Calculated properties

| Compound | Space group | Case | Method | E_vac − E_F [eV] |
|---|---|---|---|---|
| (1 0 0) A15 Ta3Sn surface | - | top layer Ta, then Ta2Sn | r²SCAN | 3.68 |
| RhSn4 | P3121 | (0001) surface, ending in Sn over Rh | r²SCAN | 4.41 |
| (10-10) ErAgPb surface | P-62m, #189 | top layer ErAgPb, then Ag | r²SCAN | 3.53 |
| (0 0 1) MnN2Se2 surface | C2/m, #12 | top layer N, then N | r²SCAN+rVV10 | 5.24 |
| (1 1 2) Ti2Pt2GaBi surface | I-42d, #122 | top layer Ti, then Ti and Pt | r²SCAN | 3.67 |
| Sc8As4S3 | C2/m | (001) surface, ending in Sc4AsS3 over Sc4As3 | r²SCAN | 3.07 |
| (1 1 0) Zr3Cu surface | P4/mmm, #123 | top layer Zr3Cu, then Zr3Cu | r²SCAN | 3.86 |
| (0 0 1) BaN2 surface | C2/c, #15 | top layer Ba, then N | r²SCAN | 3.12 |